First-principles data

Calculations on Si₃H₈* → SiH₃SiH₂* + SiH₃* on CoSi₂(111) with Si termination and a CH₂CHCH₂ precoverage of 6.3 per nm² (surface cell area 1.12 nm²) with harmonic transition-state theory on RPBE//rev-vdW-DF2 (remark: the surface itself rearranges; the search may have missed a lower arrangement of the layer; no saddle, and the path may rise further; the reactant is unbound in this method, so this means little) yield a log10(k_f/s⁻¹) at 200 °C of -15.8, a log10(k_f/s⁻¹) at 300 °C of -11.3 and a log10(k_f/s⁻¹) at 400 °C of -8.1. With harmonic transition-state theory on r²SCAN+rVV10//rev-vdW-DF2, we obtain for the reaction Rh(CH2CHCHCH2)(Cp)* + O* → Rh(CH2CHCHCH2)* + cyclo[CH(O)CHCHCHCH]* on Rh(111) precovered with 10.2 O per nm² (1.57 nm² cell) (remark: the same calculation in rev-vdW-DF2 missed its lab check on clean surfaces' barriers; an adsorbate's ring lies on the surface, and has nearly left its metal; the barrier may be too high, as the path starts above the reactants' lowest state; the barrier may be too low, as DFT didn't follow the whole path; DFT didn't follow the whole path; the slab's lower magnetic state isn't used; may be too fast, as any rise to the separated fragments isn't counted) a log10(k_f/s⁻¹) at 200 °C, per site at unit coverages of -6.1, a log10(k_f/s⁻¹) at 300 °C, per site at unit coverages of -2.7 and a log10(k_f/s⁻¹) at 400 °C, per site at unit coverages of -0.3. Calculations on the dissociation SiH₂I₂* → SiHI₂* + H* on the mixed Ru/Si-terminated RuSi(110) surface (CsCl structure) precovered with 3.1 PF₃ per nm² (surface cell area 0.97 nm²) with harmonic transition-state theory on optB88-vdW//rev-vdW-DF2 (remark: the same calculation in rev-vdW-DF2 missed its lab check on clean surfaces' barriers; it may split as it lands) yield a log10(k_f/s⁻¹) at 200 °C of 12.6, a log10(k_f/s⁻¹) at 300 °C of 12.7 and a log10(k_f/s⁻¹) at 400 °C of 12.7. Calculations on the reaction Al(CH3CH(CH2)CH3)2(EtCp)* → Al(CH3CH(CH2)CH3)(EtCp)* + CH3CH(CH2)CH3* on Al-terminated Ni2Al3(10-11) with harmonic transition-state theory on RPBE//rev-vdW-DF2 (remark: an adsorbate's ring lies on the surface, and has nearly left its metal; the barrier may be too low, as DFT didn't follow the whole path) yield a log10(k_f/s⁻¹) at 200 °C of 5.5, a log10(k_f/s⁻¹) at 300 °C of 6.7, a log10(k_f/s⁻¹) at 400 °C of 7.6 and a base-10 logarithm of the per-site reverse rate constant in s⁻¹ at 300 °C and unit coverages of 0.7. Calculations on the surface step Co(CO)₃(NO)(ads) → Co(CO)₃(ads) + NO(ads) on Co/Si-terminated CoSi(100) with a preadsorbed H coverage of 12.8 nm⁻² (surface cell area 1.17 nm²) with harmonic transition-state theory on RPBE//rev-vdW-DF2 (remark: the layer rearranges into a higher form than its reference, and a lower one may exist; an adsorbed state may be short-lived; it may split as it lands; only an estimate, as no saddle converged; may be too fast, as any rise to the separated fragments isn't counted; further bonds break past the saddle; the reactant is unbound in this method, so this means little) yield a log10(k_f/s⁻¹) at 200 °C of 5.7, a log10(k_f/s⁻¹) at 300 °C of 7.1 and a log10(k_f/s⁻¹) at 400 °C of 8.0. With harmonic transition-state theory on RPBE//rev-vdW-DF2, we obtain for the reaction WOCl4* → WCl4* + O* on Si-terminated tetragonal WSi2(112) precovered with 18.5 W per nm² (1.24 nm² cell) (remark: an adsorbed state may be short-lived; it may split as it lands; the barrier may be far too high, as the path may not begin at the reactant's lowest pose; the saddle has no imaginary mode on a rigid slab; the layer is metastable; may be too fast, as any rise to the separated fragments isn't counted; further bonds break past the saddle) a log10(k_f/s⁻¹) at 200 °C of 7.1, a log10(k_f/s⁻¹) at 300 °C of 8.1 and a log10(k_f/s⁻¹) at 400 °C of 8.8. With harmonic transition-state theory on rev-vdW-DF2, we obtain for the reaction SiI* → I* + Si* on Si/Ti-terminated C54-TiSi2(131) (axes a < b < c) (remark: this method missed its lab check on barriers; no saddle was found on the path) a log10(k_f/s⁻¹) at 200 °C of 13.0, a log10(k_f/s⁻¹) at 300 °C of 13.1, a log10(k_f/s⁻¹) at 400 °C of 13.1 and a base-10 logarithm of the per-site reverse rate constant in s⁻¹ at 300 °C and unit coverages of 8.6. Calculations on the surface reaction of adsorbed MoO₂Br₂ with adsorbed H, giving adsorbed MoO₂Br and HBr, on Si-terminated tetragonal MoSi₂(112) carrying 7.3 pre-adsorbed H per nm² (surface cell area 1.24 nm²) with harmonic transition-state theory on rev-vdW-DF2 (remark: this method missed its lab check on clean surfaces' barriers; the surface itself rearranges; the layer rearranges into a higher form than its reference, and a lower one may exist; may be too fast, as any rise to the separated fragments isn't counted) yield a log10(k_f/s⁻¹) at 200 °C, per site at unit coverages of -0.4, a log10(k_f/s⁻¹) at 300 °C, per site at unit coverages of 2.2 and a log10(k_f/s⁻¹) at 400 °C, per site at unit coverages of 4.0. Calculations on the reaction cyclo[CH(SiCl₃)CHCHCHCH]* → (Cp)* + SiCl₃* on Si-terminated Mo₅Si₃(110) with harmonic transition-state theory on rev-vdW-DF2 (remark: this method missed its lab check on barriers) yield a log10(k_f/s⁻¹) at 200 °C of -5.2, a log10(k_f/s⁻¹) at 300 °C of -1.9, a log10(k_f/s⁻¹) at 400 °C of 0.5, a base-10 logarithm of the per-site reverse rate constant in s⁻¹ at 300 °C and unit coverages of -3.6 and a log10 of the probability of reaction per surface impingement from the gas at 300 °C of -6.8. Calculations on the reaction Al(EtCp)Cl* → AlCl* + (EtCp)* on Al/Ir-terminated IrAl(110) with harmonic transition-state theory on r²SCAN+rVV10//rev-vdW-DF2 (remark: the same calculation in rev-vdW-DF2 missed its lab check on barriers; an adsorbate's ring lies on the surface, and has nearly left its metal) yield a log10(k_f/s⁻¹) at 200 °C of 9.2, a log10(k_f/s⁻¹) at 300 °C of 9.9 and a log10(k_f/s⁻¹) at 400 °C of 10.4. Calculations on the reaction SiH3Cl* → SiH3* + Cl* on Si-terminated Mo3Si(110) precovered with 3.0 CO per nm² (1.35 nm² cell) with harmonic transition-state theory on r²SCAN+rVV10//rev-vdW-DF2 (remark: the same calculation in rev-vdW-DF2 missed its lab check on clean surfaces' barriers) yield a log10(k_f/s⁻¹) at 200 °C of 10.1, a log10(k_f/s⁻¹) at 300 °C of 10.6, a log10(k_f/s⁻¹) at 400 °C of 10.9, a base-10 logarithm of the per-site reverse rate constant in s⁻¹ at 300 °C and unit coverages of 10.2 and a decadic logarithm of the reactive sticking coefficient at 300 °C in the absence of blocking by the layer of 0.0. With harmonic transition-state theory on r²SCAN+rVV10//rev-vdW-DF2, we obtain for the reaction CH3Br* → CH3* + Br* on Si-terminated ZrSi2(021) (axes c < a < b) (remark: the same calculation in rev-vdW-DF2 missed its lab check on barriers) a log10(k_f/s⁻¹) at 200 °C of 4.7, a log10(k_f/s⁻¹) at 300 °C of 6.2, a log10(k_f/s⁻¹) at 400 °C of 7.2, a base-10 logarithm of the per-site reverse rate constant in s⁻¹ at 300 °C and unit coverages of -16.2 and a log10 of the probability of reaction per surface impingement from the gas at 300 °C of -4.3. Calculations on the elementary step SiH(CH₃)₃(ad) → Si(CH₃)₃(ad) + H(ad) on acac-modified Ru(0001) (ligand density 2.5 nm⁻²) (1.59 nm² cell, acac: acetylacetonate) with harmonic transition-state theory on RPBE//rev-vdW-DF2 (remark: the barrier may be far too high, as the top wasn't joined to the reactant; no saddle, as the path falls straight to the products; may be too fast, as any rise to the separated fragments isn't counted) yield a log10(k_f/s⁻¹) at 200 °C of -0.9, a log10(k_f/s⁻¹) at 300 °C of 1.2 and a log10(k_f/s⁻¹) at 400 °C of 2.7. Calculations on cyclo[CCH(O)CH₂CH₂CCHCH₂CH₂]_ads → cyclo[CCCH₂CH₂CCH(O)CH₂CH₂]_ads + H_ads at the iridium (100) surface with harmonic transition-state theory on r²SCAN+rVV10//rev-vdW-DF2 (remark: the same calculation in rev-vdW-DF2 missed its lab check on barriers) yield a log10(k_f/s⁻¹) at 200 °C of 12.6, a log10(k_f/s⁻¹) at 300 °C of 12.7, a log10(k_f/s⁻¹) at 400 °C of 12.8 and a base-10 logarithm of the per-site reverse rate constant in s⁻¹ at 300 °C and unit coverages of 6.1. Calculations on dissociation of adsorbed CH₂NH₂ into adsorbed CH₂ and NH₂ on the (101) surface of θ-CuAl₂, Al/Cu-terminated with harmonic transition-state theory on rev-vdW-DF2 (remark: this method missed its lab check on barriers) yield a log10(k_f/s⁻¹) at 200 °C of 1.2, a log10(k_f/s⁻¹) at 300 °C of 3.4, a log10(k_f/s⁻¹) at 400 °C of 5.1 and a base-10 logarithm of the per-site reverse rate constant in s⁻¹ at 300 °C and unit coverages of -1.4. Calculations on the reaction Al(CH3CH(CH2)CH3)Cl* → Al(CH3CH(CH2)CH3)* + Cl* on Al/Cu-terminated η2-CuAl(001) (axes b < c < a) with harmonic transition-state theory on RPBE//rev-vdW-DF2 yield a log10(k_f/s⁻¹) at 200 °C of 9.1, a log10(k_f/s⁻¹) at 300 °C of 9.7, a log10(k_f/s⁻¹) at 400 °C of 10.2 and a base-10 logarithm of the per-site reverse rate constant in s⁻¹ at 300 °C and unit coverages of 9.1. With harmonic transition-state theory on r²SCAN+rVV10//rev-vdW-DF2, we obtain for HfH(NH₂)Cl₂* → HfHCl₂* + NH₂* on Hf/N-terminated HfN(100) (remark: the same calculation in rev-vdW-DF2 missed its lab check on barriers) a log10(k_f/s⁻¹) at 200 °C of -4.3, a log10(k_f/s⁻¹) at 300 °C of -1.3, a log10(k_f/s⁻¹) at 400 °C of 0.8 and a base-10 logarithm of the per-site reverse rate constant in s⁻¹ at 300 °C and unit coverages of 9.2. Calculations on the reaction ZrCp2Cl2* → Zr(cyclo[CCHCHCHCH])CpCl2* + H* on Al-terminated D023-ZrAl3(110) with harmonic transition-state theory on r²SCAN+rVV10//rev-vdW-DF2 (remark: the same calculation in rev-vdW-DF2 missed its lab check on barriers) yield a log10(k_f/s⁻¹) at 200 °C of 4.8, a log10(k_f/s⁻¹) at 300 °C of 6.1, a log10(k_f/s⁻¹) at 400 °C of 7.1, a base-10 logarithm of the per-site reverse rate constant in s⁻¹ at 300 °C and unit coverages of 3.2 and a log10 of the probability of reaction per surface impingement from the gas at 300 °C of -2.6. Calculations on CH₃OH(a) → CH₃(a) + OH(a) on Mo(110) precovered with 2.9 × 10¹⁴ (CH₃)₃CN/cm² (surface cell area 1.75 nm²) with harmonic transition-state theory on RPBE//rev-vdW-DF2 (remark: a structure isn't fully relaxed; a lower path, on which other bonds change too, may exist; the reactant is unbound in this method, so this means little) yield a log10(k_f/s⁻¹) at 200 °C of 2.0, a log10(k_f/s⁻¹) at 300 °C of 4.1 and a log10(k_f/s⁻¹) at 400 °C of 5.6. Calculations on the elementary step TaF₅* → TaF₄* + F* on the Si termination of TaSi₂(10-12) at 7.9 nm⁻² Cl precoverage (surface cell area 1.53 nm²) with harmonic transition-state theory on rev-vdW-DF2 (remark: this method missed its lab check on clean surfaces' barriers; the surface itself rearranges; the layer rearranges into a lower form than its reference; counts from the reactant's rearranged layer; the top may be too high, as its layer is in a higher form than the reactant's; may include a further rebuilding of the surface; may be too fast, as any rise to the separated fragments isn't counted) yield a log10(k_f/s⁻¹) at 200 °C of -7.7, a log10(k_f/s⁻¹) at 300 °C of -4.4 and a log10(k_f/s⁻¹) at 400 °C of -2.0. With harmonic transition-state theory on rev-vdW-DF2, we obtain for Si₂H₆* → SiH₃SiH₂* + H* on Si-terminated NiSi₂(111) with 15.6 Si/nm² preadsorbed (surface cell area 1.15 nm²) (remark: this method missed its lab check on clean surfaces' barriers) a log10(k_f/s⁻¹) at 200 °C of 5.5, a log10(k_f/s⁻¹) at 300 °C of 6.6, a log10(k_f/s⁻¹) at 400 °C of 7.5 and a log10 of the probability of reaction per surface impingement from the gas at 300 °C of -5.9. Calculations on cleavage of iodine from surface-bound AlHI₂, with AlHI and I both staying adsorbed, on NiAl(100) terminated by aluminum with harmonic transition-state theory on RPBE//rev-vdW-DF2 (remark: the saddle has no imaginary mode on a rigid slab; an earlier saddle may be higher) yield a log10(k_f/s⁻¹) at 200 °C of 12.5, a log10(k_f/s⁻¹) at 300 °C of 12.5, a log10(k_f/s⁻¹) at 400 °C of 12.5, a base-10 logarithm of the per-site reverse rate constant in s⁻¹ at 300 °C and unit coverages of 7.4 and a log10 of the probability of reaction per surface impingement from the gas at 300 °C of 0.0. With harmonic transition-state theory on RPBE//rev-vdW-DF2, we obtain for the reaction SiH3N(CH3)2* → N(CH3)2* + SiH3* on Si-terminated IrSi(011) (axes b < a < c) precovered with 3.8 N(CH3)2 per nm² (1.57 nm² cell) (remark: the layer rearranges into a higher form than its reference, and a lower one may exist; it may split as it lands; only an estimate, as no saddle converged; may be too fast, as any rise to the separated fragments isn't counted; the reactant is unbound in this method, so this means little) a log10(k_f/s⁻¹) at 200 °C of 10.5, a log10(k_f/s⁻¹) at 300 °C of 10.9 and a log10(k_f/s⁻¹) at 400 °C of 11.1. Calculations on the decomposition of chemisorbed or physisorbed SiF₃ to surface-bound SiF₂ and F on Si/Ti-terminated Ti₅Si₃(0001) with harmonic transition-state theory on RPBE//rev-vdW-DF2 (remark: the program warned about an electronic state) yield a log10(k_f/s⁻¹) at 200 °C of 3.0, a log10(k_f/s⁻¹) at 300 °C of 4.9, a log10(k_f/s⁻¹) at 400 °C of 6.1 and a base-10 logarithm of the per-site reverse rate constant in s⁻¹ at 300 °C and unit coverages of 0.4. Calculations on the reaction Si2H6* → SiH3SiH2* + H* on Si-terminated PtSi(011) (axes b < a < c) precovered with 3.8 CH3 per nm² (1.58 nm² cell) with harmonic transition-state theory on rev-vdW-DF2 (remark: this method missed its lab check on clean surfaces' barriers) yield a log10(k_f/s⁻¹) at 200 °C of 9.5, a log10(k_f/s⁻¹) at 300 °C of 9.9, a log10(k_f/s⁻¹) at 400 °C of 10.2 and a base-10 logarithm of the per-site reverse rate constant in s⁻¹ at 300 °C and unit coverages of -0.2. Calculations on the conversion of surface-bound WCl₅ and Si(CH₃)₃ into surface-bound WCl₄ and SiCl(CH₃)₃ on W(110) with harmonic transition-state theory on r²SCAN+rVV10//rev-vdW-DF2 (remark: the same calculation in rev-vdW-DF2 missed its lab check on barriers; only an estimate, as no saddle converged) yield a log10(k_f/s⁻¹) at 200 °C, per site at unit coverages of -14.4, a log10(k_f/s⁻¹) at 300 °C, per site at unit coverages of -9.1, a log10(k_f/s⁻¹) at 400 °C, per site at unit coverages of -5.3 and a base-10 logarithm of the per-site reverse rate constant in s⁻¹ at 300 °C and unit coverages of -2.9. With harmonic transition-state theory on r²SCAN+rVV10//rev-vdW-DF2, we obtain for the decomposition of adsorbed SiH₃N(C(CH₃)(NCH(CH₃)₂))(CH(CH₃)₂) to adsorbed SiH₂N(C(CH₃)(NCH(CH₃)₂))(CH(CH₃)₂) and an adsorbed hydrogen atom on the Ni/Si-terminated (111) surface of NiSi (remark: the same calculation in rev-vdW-DF2 missed its lab check on barriers; a lower, chelated state may have been missed) a log10(k_f/s⁻¹) at 200 °C of 11.0, a log10(k_f/s⁻¹) at 300 °C of 11.3 and a log10(k_f/s⁻¹) at 400 °C of 11.5. With harmonic transition-state theory on RPBE//rev-vdW-DF2, we obtain for the elementary step AlH(CH₃)₂* → Al(CH₃)₂* + H* on the Al termination of Al₃Ti(110) at 8.6 nm⁻² Br precoverage (surface cell area 1.4 nm²) (remark: the surface itself rearranges; the layer rearranges into a lower form than its reference; an adsorbed state may be short-lived; the layer has a lower arrangement that the search missed; counts from the reactant's rearranged layer; may include a further rebuilding of the surface; a lower path, on which other bonds change too, may exist) a log10(k_f/s⁻¹) at 200 °C of 9.7, a log10(k_f/s⁻¹) at 300 °C of 10.2 and a log10(k_f/s⁻¹) at 400 °C of 10.6. With harmonic transition-state theory on RPBE//rev-vdW-DF2, we obtain for the conversion of Mo(OH)Cl₄* and H* to MoCl₄* and H₂O* on the mixed Mo–N termination of β-Mo₂N(001) (remark: only an estimate, as no saddle converged) a log10(k_f/s⁻¹) at 200 °C, per site at unit coverages of -5.5, a log10(k_f/s⁻¹) at 300 °C, per site at unit coverages of -2.1, a log10(k_f/s⁻¹) at 400 °C, per site at unit coverages of 0.4 and a base-10 logarithm of the per-site reverse rate constant in s⁻¹ at 300 °C and unit coverages of 1.0.